r2SCAN+rVV10 predicts that a surface Zn atom (bonded to 3 O and 2 F; 1.4 Å below the adsorbate-free surface's top heavy atom) beside intact adsorbed iPrOH on fluorinated wurtzite ZnO(101̄0) (F coverage 11.9 nm⁻²) (coverage 0.75 per nm²) (remark: the surface is metastable, as it has a lower form; a bond of the surface opens) has a shortest Zn–O bond of 1.94 Å, a longest Zn–O bond length of 2.24 Å, a shortest Zn–F bond of 1.97 Å and a longest Zn–F bond length of 2.12 Å.